Calculated properties

## dissociation of adsorbed SiFN(CH₃)₂ into adsorbed N(CH₃)₂ and SiF on Si/Ti-terminated C54-TiSi₂(131) (axis setting a < b < c)
rev-vdW-DF2 results
nitrogen-silicon distance in the activated complex (bond being broken): 2.45 Å
magnitude of the TS imaginary frequency with the slab atoms held fixed: 127 1/cm
net Bader charge of the adsorbate at the transition state: -0.57 e
zero-point energy contribution to the forward activation barrier: -0.04 eV